Compound & Space group & Method & Remark & Energy relative to the Pmm2 structure [meV/atom] \\
\hline
W$_{2}$IrPt & #65 & WC & doubtful: it includes the strain energy of another functional's geometry & 55.03 \\